Simulation summary

Task: estimate the DFT (PBEsol) result for the solute Zn on the (110) surface of Mo (Im-3m) (unreconstructed, with the step along [1-11], on the vicinal (5 4 -1) surface with terraces 11.5 Å wide, one Zn per 8.1 Å of step, with Zn attached to the step as an adatom) (remark: converged only to about 0.04 eV).
Answer: work-function shift Δφ with respect to the clean surface 0.01 eV

Task: estimate the DFT (PBEsol) result for adsorbed atomic P on the (111) surface of Cu (Fm-3m) (unreconstructed, with the A step (close-packed, with a square microfacet), on the vicinal (557) surface with terraces 12.4 Å wide, one P per 7.6 Å of step, with P at the step, bonded to 2 Cu of the step's foot, 2 Cu of the step's edge and 1 Cu of the terrace) (remark: converged only to about 0.04 eV).
Answer: work-function shift Δφ with respect to the clean surface 0.14 eV